crystal; space group; case; method; remark; result
Ni2Si; Pnma; dissolved Ag, rich limits set by the pure elements or spontaneous vacancies, ignoring other compounds; RPBE on r2SCAN geometries; the same calculation in r2SCAN missed its lab check; "equilibrium Ea for Ni-vacancy-assisted diffusion from the ground-state site, Ni-rich 3.17 eV; equilibrium activation energy for diffusion by the Ni vacancy mechanism, relative to its most stable site (Si-rich limit) 1.26 eV"
the reaction NH2* → NH* + H* on Rh(211) precovered with 9.4 NH per nm²; -; 1.07 nm² cell; harmonic transition-state theory on RPBE//rev-vdW-DF2; -; "log10(k1/s⁻¹), forward step, T = 200 °C -3.8; log10(k1/s⁻¹), forward step, T = 300 °C -0.8; log10(k1/s⁻¹), forward step, T = 400 °C 1.2; log10 of the reverse rate constant in s⁻¹ at 300 °C, per site at unit coverages 6.0"
the aqueous cleavage of the Ge-Ge bond of GeH2(GeH3)-GeH3 (a cluster model of germanium) by HF2⁻; -; 1 further explicit water, etchant at 1 mol/L, direct path with no adduct; ωB97M-V/SMD//B3LYP-D4; "this method missed its lab check; a lower path may exist; with so few waters the barrier may be far off; ωB97M-V's barriers for Ge and SiGe are far above those from measured etch rates"; "gas-phase electronic term ΔE‡_gas of the Gibbs energy of activation at 25 °C 38.2 kJ/mol; solvation contribution to the Gibbs free energy of activation (implicit solvent, 25 °C) 61.9 kJ/mol; zero-point energy contribution to the Gibbs free energy of activation at 25 °C -2.7 kJ/mol; thermal enthalpy correction to ΔG‡ (excluding ZPE) at 25 °C 3.9 kJ/mol; entropy term (-TΔS) of the free energy barrier at 25 °C 39.7 kJ/mol"
polar orthorhombic (Pca21) ZrO2 with Ba on 3.12% of the cation sites and W on 3.12% of the cation sites; -; stress-free, one quasi-random Zr30BaWO64 cell, uniform polarization reversal through the tetragonal structure; HSE06 on r2SCAN+rVV10 geometries; not checked against measurements; ferroelectric switching energy barrier 25.6 meV per formula unit
platinum dialuminide; Fm-3m, no. 225; vacancy-assisted Sb migration, substituting for Al, as a complex with a vacant Al site; PBEsol on r2SCAN geometries; "not checked against measurements; activation energies built on it missed their lab check"; "migration barrier in all three dimensions 1.28 eV; highest transition-state energy among the impurity hops, referenced to the ground-state impurity–vacancy complex 1.28 eV"
the reaction Ti(N(CH3)2)3(Cp)* → Ti(cyclo[CCHCHCHCH])(N(CH3)2)3* + H* on Si/Ti-terminated C54-TiSi2(131) (axes a < b < c); -; -; optB88-vdW//rev-vdW-DF2; "this method puts whole depositions too far uphill; an adsorbate's ring lies on the surface, and has nearly left its metal"; ΔE_rxn (species adsorbed separately) -0.61 eV
single H₂O (molecular or dissociated into 2 OH) in a-GaZnO (Ga:Zn = 2:1); -; charge 0, as a whole molecule, with O bonded to Zn at 2.05 Å; DFT (r2SCAN); a learned potential made the glass; "highest defect-mode frequency in the harmonic, fixed-host approximation 3002 cm^-1; net Bader charge of that oxygen atom -1.29 e"
reaction Si3H8* → SiH3SiH2SiH2* + H* on Si-terminated MnP-type RhSi(011) (axes b < a < c) precovered with 4.4 PF3 per nm²; -; slab cell with a surface area of 1.58 nm²; RPBE//rev-vdW-DF2; "it may split as it lands; the saddle has no imaginary mode on a rigid slab; the reactant is unbound in this method, so this means little"; barrier height from the adsorbed reactant to the transition state 0.78 eV
Mo(110), with half a layer of O in threefold hollows (2×1); -; one impact of a neutral 25 eV Xe atom, incident along the normal, aimed at a point 0.1 Å from the highest Mo atom, on a line that passes 1.77 Å from O 1.1 Å above the top and 1.78 Å from O 1.1 Å above the top, slab at 0 K, at the moment of the greatest force on the projectile; RPBE on r2SCAN geometries; "not checked against measurements; one trajectory, not a mean"; P.E. w.r.t. the resting slab and a non-interacting projectile 13.66 eV
first TS in the aqueous-phase, H₃PO₄-promoted hydrolysis of the Ge-Si bond of SiGe modeled as the cluster GeH(SiH₃)(OH)-SiH₃; -; "3 further explicit waters, etchant at 1 mol/L, direct path with no adduct; at this point: Ge-O forms, Ge-Si breaks and H transfer"; ωB97M-V/SMD//B3LYP-D4; -; "Wiberg bond index (WBI) for the Ge-Si bond to the departing group 0.11; IAO partial charge of the central Ge 0.96 e; net atomic charge of the leaving Si from IAO population analysis -0.28 e; Wiberg index of the developing Ge···O bond 0.69"
Ga₂SeTe (GaSe structure) bilayer, AbbA BaaB, layers ordered Se-Ga-Ga-Te then Te-Ga-Ga-Se going up; -; stacking notation starts at the bottom, capitals mark anions; DFT (LDA); not checked against measurements; "VBM energy with the top-side vacuum level set to zero -5.453 eV; conduction band minimum relative to the top vacuum level -4.444 eV"
F–Si(100)(2×1) with one Si–F bond per dimer atom; -; Ta atom (bonded to 5 N, and to F of the surface) of intact adsorbed Ta(NMe2)5, at a coverage of 0.85/nm²; r2SCAN on r2SCAN+rVV10 geometries; at best metastable, as a reacted form is lower; "net Bader charge of the tantalum atom in the ground state 2.59 e; Q_Bader of Ta (final state, incl. core-hole charge) 2.30 e; adsorbate Bader electron gain in the core-hole state (overstates charge transfer) 0.16"
α-cristobalite SiO₂(101) with 4.9 Q³ silanols/nm²; -; "O atom (in C3H9O4Si; bonded to O and Si) of the adsorbed product of the step O-SiMe2(OMe)* + O3 → O-SiMe(OMe)(OOOMe)* (earlier: SiMe2(OMe)2 binds at O-H and loses OMe as MeOH), at a coverage of 0.61/nm²"; r2SCAN ΔSCF on r2SCAN+rVV10 geometries; "its lab check passed, but had no case like this; the product may have lower forms"; initial-state contribution to the O 1s core-level shift relative to the substrate peak 1.39 eV
amorphous HfO₂ surface with 6.7 OH groups per nm²; -; "band of the bend of OH bonded to two Hf (the highest in wavenumber of 4 such; one mode per cell) at the reacting site before the step O-H* + HfCl4 → O-HfCl3* + HCl, 1.2 nm² per periodic cell"; DFT-PBEsol; "such values missed their lab check in r2SCAN+rVV10; one small patch, and a learned potential made the glass"; harmonic frequency 941 cm^-1
InAlP₂ (P-4m2) with a substitutional Cd concentration of 6.8×10²⁰/cm³ (6.25% of In lattice sites); -; ordered alloy, periodic dopants in charge state q = 0, undoped lattice parameters from r2SCAN, w/o SOC; LAK on r2SCAN geometries; not checked against measurements; dopant scattering strength for holes 0.19 eV from the band edge at scattering vector 0.55 Å⁻¹, as rms matrix element times cell volume 82 eV Å³
amorphous indium-zinc oxide (5:1 In:Zn); -; "In atom (bonded to 6 O; 3.83 Å from the defect) at an O vacancy holding two H (charge 0; as two H on metals; the missing O was bonded to 3 In; nearest metals In at 2.0 Å, In at 2.1 Å, In at 2.2 Å, In at 3.3 Å and Zn at 3.3 Å)"; DFT (r2SCAN); "not checked against measurements; a learned potential made the glass; with the core hole its sign may differ"; "initial-state ΔBE(In 1s) vs. the In mean in the defect-free film 0.19 eV; initial-state chemical shift of the In 1s XPS binding energy from the same atom's defect-free value -0.17 eV"
a-HfO₂/ML-WSe₂; -; "Hf atom (bonded to 1 H at 1.87 Å and 6 O at 2.03 to 2.51 Å; bonded to the added H; 2.7 Å into the amorphous HfO2 from the interface) at interstitial H (charge -1; 1.2 Å into the amorphous HfO2 from the interface) in a stack"; r2SCAN ΔSCF on HSE06+D3(BJ) geometries; "atoms' shifts narrowly missed their lab check; one small model of the interface; the frozen core made Hf's shifts 21% too large in test molecules"; defect-induced shift in the Hf 4f binding energy of the same atom -1.00 eV
single molybdenum adatom at the B-type step edge, with its triangular microfacet, on silver (111); -; -; transition-state theory on r2SCAN+rVV10; "this method missed its lab check on barriers; the adatom is metastable, as it's lower once it enters or rearranges the surface; only a scale, as the barrier is under 3 kT"; "terrace hopping rate per path at 25 °C 3.6e+11 s⁻¹; terrace hopping rate per path at 100 °C 4.5e+11 s⁻¹; terrace hopping rate per path at 250 °C 5.9e+11 s⁻¹; terrace hopping rate per path at 400 °C 6.8e+11 s⁻¹"
gaseous MoEt; -; name: ethylmolybdenum; G0W0@ωB97X-D3(BJ)//ωB97X-D3(BJ); not checked against measurements; "binding energy of occupied level 1, counted from the highest, with levels of like energy grouped 7.3 eV; binding energy of occupied level 2, counted from the highest, with levels of like energy grouped 7.9 eV; binding energy of occupied level 3, counted from the highest, with levels of like energy grouped 8.2 eV; binding energy of occupied level 4, counted from the highest, with levels of like energy grouped 8.8 eV; binding energy of occupied level 5, counted from the highest, with levels of like energy grouped 9.3 eV; binding energy of occupied level 6, counted from the highest, with levels of like energy grouped 12.1 eV"
HCOOH* → HCO* + OH* on CO/Ir(111) (CO precoverage = 7.8 nm⁻²); -; slab cell with a surface area of 1.03 nm²; optB88-vdW//rev-vdW-DF2; "not checked against measurements; the layer rearranges into a higher form than its reference, and a lower one may exist"; ΔE_rxn (species adsorbed separately) 0.47 eV
Ti on Zr's site in amorphous Cu50Zr50; -; mean over sites; DFT (r2SCAN); a learned potential made the glass; "Bader partial charge of titanium 0.97 e; Bader region volume of the Ti atom 13.4 Å³; Ti magnetic moment 0.9 μ_B; distance from Ti to its nearest neighbor 2.67 angstrom"
a-InGaZnO (In:Ga:Zn = 2:1:3); -; "O atom (of a hydroxyl; neighbours Ga at 1.88 Å (which has 3 O), Ga at 1.96 Å (5 O); H at 0.987 Å; 0.99 Å from the defect) at interstitial H (charge -1; as a hydroxyl; nearest metals Zn at 2.4 Å, Ga at 2.5 Å, Ga at 2.5 Å, Ga at 2.6 Å and Zn at 3.3 Å)"; HSE06 on r2SCAN geometries; "such values missed their lab check; a learned potential made the glass; metals trap two of the electrons, and in HSE06 such forms are almost never as stable as charge +1; includes a lasting rearrangement of the glass"; "¹⁷O NMR quadrupolar coupling parameter C_Q 7.04 MHz; asymmetry parameter of the nuclear quadrupole interaction 0.47"
water-induced Zr–O bond scission in aqueous Zr(OH)₃-OZr(OH)₃ (a molecular model of ZrO₂); -; 6 extra explicit H2O, pure water, hydrolysis reaction; r2SCAN-D4/SMD//B3LYP-D4; "this method missed its lab check; includes the metal's uptake of water; the metal may hold too few waters; forms with a further bridge, which can be much lower, were left out"; "Gibbs energy change ΔG for forming the prereaction complex from the separated reactants at 25 °C -96.7 kJ/mol; G(TS) − ΣG(isolated reactants) for Zr–O bond cleavage at 25 °C -58.8 kJ/mol; Gibbs free energy change from the separated reactants to the product complex at 25 °C -71.2 kJ/mol"
amorphous In-Ga oxide (In:Ga = 1:2); -; "Ga atom (neighbours O at 1.79, 1.89 and 1.90 Å; H at 1.53 Å; nearest metal Ga at 3.06 Å; 1.53 Å from the defect) at interstitial H (charge -1; as H on metal; nearest metals Ga at 1.5 Å, Ga at 1.9 Å, Ga at 2.8 Å, In at 3.0 Å and Ga at 3.1 Å)"; DFT (r2SCAN); "not checked against measurements; a learned potential made the glass; usually not the lowest form at this charge; without the cell's charged background, about 0.2 eV higher per unit of positive charge; with the core hole its sign may differ"; "initial-state ΔBE(Ga 1s) vs. the Ga mean in the defect-free film 0.24 eV; initial-state chemical shift of the Ga 1s XPS binding energy from the same atom's defect-free value 0.10 eV"
reaction Al(C2H5)2(dmap)* → Al(C2H5)(dmap)* + C2H5* on Al/Cu-terminated θ-CuAl2(101); -; dmap: 1-dimethylamino-2-propoxide; rev-vdW-DF2; -; "aluminum-carbon distance in the activated complex (bond being broken) 2.34 angstrom; rigid-slab imaginary frequency at the first-order saddle point, given as a positive number 434 cm^-1; net Bader charge of the adsorbate at the transition state -0.33 e; E_ZPE(TS) − E_ZPE(IS) -0.01 eV"
gaseous HfF4(thf); -; name: tetrafluoro(tetrahydrofuran)hafnium; G0W0@ωB97X-D3(BJ)//ωB97X-D3(BJ); not checked against measurements; "binding energy of occupied level 7, counted from the highest, with levels of like energy grouped 14.3 eV; binding energy of occupied level 8, counted from the highest, with levels of like energy grouped 14.5 eV; binding energy of occupied level 9, counted from the highest, with levels of like energy grouped 15.1 eV; binding energy of occupied level 10, counted from the highest, with levels of like energy grouped 15.5 eV; binding energy of occupied level 11, counted from the highest, with levels of like energy grouped 15.5 eV; binding energy of occupied level 12, counted from the highest, with levels of like energy grouped 16.1 eV"
reaction Ni(CH2CHCH2)Cp(g) + 5 AlH3(N(CH3)3)(g) → NiAl3(s) + AlH2Cp(g) + AlH2(CH2CHCH2)(g) + 5 N(CH3)3(g) + 11/2 H2(g); -; -; CCSD(T) with measured sublimation enthalpies and rev-vdW-DF2's formation energy of the solid; -; ΔH_rxn(298 K) 0.31 eV
gas-phase reaction Co(tmeda)Cl₂ + OH → Co(CH₃N(CH₃)CH₂CHN(CH₃)CH₃)Cl₂ + H₂O; -; tmeda: tetramethylethylenediamine; ωB97M-V//ωB97X-D3(BJ); "this method missed its lab check on transition metals' reaction enthalpies; spin-contaminated"; "ΔrH(298 K) -93.5 kJ/mol; ΔrG(100 °C, 1 bar) -102.0 kJ/mol; ΔrG(200 °C, 1 bar) -104.0 kJ/mol; ΔrG(300 °C, 1 bar) -105.9 kJ/mol; ΔrG(400 °C, 1 bar) -107.7 kJ/mol"
a-SiOₓ (x = 1.75, Si₄₀O₇₀ model); -; one He atom; transition-state theory on r2SCAN on r2SCAN+rVV10 geometries; "not checked against measurements; the glass is a bond-switching model; uncertain by an order of magnitude or more; a real film may be far more permeable"; "base-10 logarithm of the dilute-gas permeability P in mol/(m s Pa) at 25 °C, median across 5 cells -18.2; base-10 logarithm of the dilute-gas permeability P in mol/(m s Pa) at 200 °C, median across 5 cells -16.4; base-10 logarithm of the dilute-gas permeability P in mol/(m s Pa) at 400 °C, median across 5 cells -15.4; base-10 logarithm of the dilute-gas permeability P in mol/(m s Pa) at 900 °C, median across 5 cells -14.4"
Al₀.₇₅Sc₀.₂₅N with dual cation substitution by Zn (4.17%) and Hf (4.17%) in the layered-hexagonal (h-BN-type) phase, layers held planar; -; relaxed lattice parameters and positions (zero stress), one Al₃₂Sc₁₂Hf₂Zn₂N₄₈ SQS, no configurational averaging; DFT (r2SCAN); not checked against measurements; "unit-cell edge length a 3.423 angstrom; lattice constant c 4.302 angstrom"
ScF3(100) at its fivefold site; -; ligand transfer F* + SiCl2(CH3)2 → Cl* + SiFCl(CH3)2, which hands Cl to a top Sc atom (originally bonded to 5 F), 1.62 nm² cell; rev-vdW-DF2//r2SCAN+rVV10; "r2SCAN+rVV10 missed its lab check on barriers; a more strongly bound state lies off this path"; overall activation energy with desorption included, taken as the largest climb from any state to a later one 0.69 eV
Al-site Co at the commensurate RuAl(110)/TiN(111) heterointerface, N-terminated on the TiN side; -; solute at its lowest-energy site, one per 1.64 nm², with TiN strained 1.7% and -1.2% to fit a 13:21 surface-cell match at 11.3° rotation; DFT (r2SCAN); an idealized interface, with no sites tried inside the TiN; "nearest Ru neighbor distance of the Co solute 2.54 angstrom; nearest Al neighbor distance of the Co solute 2.90 angstrom; Co solute charge from Bader analysis 0.32 e; atomic magnetic moment of the Co solute, Hirshfeld partitioning 2.14 μ_B; Co solute Voronoi volume 13.0 Å³"